Within RPBE//rev-vdW-DF2, the dissociation of cyclo[CCH2CHCHCHCH2CH2CH]* into cyclo[CCHCH2CH2CHCHCHCH]* and H* on the Si-terminated IrSi(011) surface (axes b < a < c) is found to have a forward barrier Ea,fwd, referenced to the adsorbed reactant of 0.53 eV.
the reaction Ta(N(CH3)2)2N* → Ta(N(CH3)2)N* + N(CH3)2* on N-terminated ε-TaN(10-11) was studied in rev-vdW-DF2 (remark: this method missed its lab check), where its forward barrier Ea,fwd, referenced to the adsorbed reactant equals 1.02 eV.
Within RPBE//rev-vdW-DF2, the surface reaction CH3N(CH2)CH3_ads → N(CH3)2_ads + CH2_ads at the Al-terminated (001) surface of θ-CuAl2 is found to have a forward barrier Ea,fwd, referenced to the adsorbed reactant of 1.08 eV.
Within rev-vdW-DF2, dissociation of adsorbed cyclo[C(CH)CCCCHCH] into cyclo[C(C)CCCCHCH]* and H* on Ru(10-15) (remark: this method missed its lab check) is found to have a forward barrier Ea,fwd, referenced to the adsorbed reactant of 0.75 eV.
Within RPBE//rev-vdW-DF2, the reaction Hdmap* → dmap* + H* on Ni/Si-terminated NiSi(010) (axes b < a < c) (Hdmap: 1-dimethylamino-2-propanol, dmap: 1-dimethylamino-2-propoxide) is found to have a forward barrier Ea,fwd, referenced to the adsorbed reactant of 0.28 eV and an Ea,app (from the gas-phase reactant) of 0.38 eV.
the decomposition of surface-bound MoOF to surface-bound MoF and O on Mo(110) with 7.1 coadsorbed N atoms per nm² (in-plane cell area 1.12 nm²) was studied in r2SCAN+rVV10//rev-vdW-DF2 (remark: the same calculation in rev-vdW-DF2 missed its lab check on clean surfaces' barriers; the layer rearranges into a higher form than its reference, and a lower one may exist; the barrier may be too high, as the path starts above the reactants' lowest state; the saddle has no imaginary mode on a rigid slab), where its forward barrier Ea,fwd, referenced to the adsorbed reactant equals 0.37 eV and its transition-state energy relative to the separately adsorbed products equals 0.96 eV.
Within RPBE//rev-vdW-DF2, the dissociation of adsorbed Ti(C2H5)(CH3)Cl2 into adsorbed Ti(CH3)Cl2 and C2H5 on the Al-terminated Al3Ti(110) surface is found to have a forward barrier Ea,fwd, referenced to the adsorbed reactant of 0.47 eV.
Within rev-vdW-DF2, CH2CHCO* → CHCHCO* + H* on Co(0001) (remark: this method missed its lab check) is found to have a forward barrier Ea,fwd, referenced to the adsorbed reactant of 0.41 eV.
SiBrCH3* → SiCH3* + Br* on the Si-terminated Mo3Si(110) surface was studied in RPBE//rev-vdW-DF2, where its forward barrier Ea,fwd, referenced to the adsorbed reactant equals 0.21 eV.
Within RPBE//rev-vdW-DF2, the reaction SiHCH3* → SiCH3* + H* on Si-terminated ZrSi2(021) (axes c < a < b) is found to have a forward barrier Ea,fwd, referenced to the adsorbed reactant of 0.27 eV.
Within optB88-vdW//rev-vdW-DF2, the reaction CF3C(O)2CHC(CF3)O* → hfac* + O* on Ir(211) (hfac: hexafluoroacetylacetonate) (remark: the same calculation in rev-vdW-DF2 missed its lab check) is found to have a forward barrier Ea,fwd, referenced to the adsorbed reactant of 0.89 eV.
Within r2SCAN+rVV10//rev-vdW-DF2, the dissociation of adsorbed CH2C(CH2)N into adsorbed CH2CN and CH2 on the Si-terminated CoSi2(111) surface (remark: the same calculation in rev-vdW-DF2 missed its lab check) is found to have a forward barrier Ea,fwd, referenced to the adsorbed reactant of 1.73 eV.
Within RPBE//rev-vdW-DF2, the reaction Al(N(CH3)2)2(iPr-amd)* → Al(N(CH3)2)2* + iPr-amd* on Al/Co-terminated CoAl(110) (iPr-amd: N,N'-diisopropylacetamidinate) (remark: the reactant is unbound in this method, so this means little) is found to have a forward barrier Ea,fwd, referenced to the adsorbed reactant of 0.84 eV.
the reaction Si3H8* → SiH3SiHSiH3* + H* on Ru/Si-terminated CsCl-type RuSi(110) was studied in RPBE//rev-vdW-DF2 (remark: an adsorbate has partly split; the surface itself rearranges; it probably has a faster way to split), where its forward barrier Ea,fwd, referenced to the adsorbed reactant equals 0.70 eV.
Within r2SCAN+rVV10//rev-vdW-DF2, the reaction Ru(acac)2* → Ru(acac)* + acac* on Al-terminated RuAl(100) (acac: acetylacetonate) (remark: the same calculation in rev-vdW-DF2 missed its lab check) is found to have a forward barrier Ea,fwd, referenced to the adsorbed reactant of 0.90 eV.
Ti(NH)Br2* → Ti(HBr)NBr* on N/Ti-terminated TiN(100) was studied in r2SCAN+rVV10//rev-vdW-DF2 (remark: the same calculation in rev-vdW-DF2 missed its lab check), where its forward barrier Ea,fwd, referenced to the adsorbed reactant equals 3.17 eV.